| Formula | Symmetry | Case | Theory | Calculated electronic band gap [eV] |
|---|---|---|---|---|
| rhombohedral Pt4AsN7 | R3 | - | B3PW91 | 1.21 |
| triclinic C16H48Ge4Ga2P2 | P-1 | - | HSE06+D3 | 5.12 |
| rhombohedral HfTi3WC5 | R3m | - | hybrid DFT (HSE06) | 0.00 |
| CsPo | Pbam | - | DD-r2SCANH | 1.66 |
| Hf2ZrSnS8 | P1 | at 1 GPa | r2SCANh | 1.39 |
| monoclinic CsTiSe2 | C2/c | - | hybrid DFT (HSE06) | 1.90 |
| hexagonal ZrPdSi | P-62m | - | hybrid DFT (HSE06) | 0.00 |
| trigonal HgMg2S3 | P3m1 | fixed PbMg2S3 cell | PBE0 | 2.27 |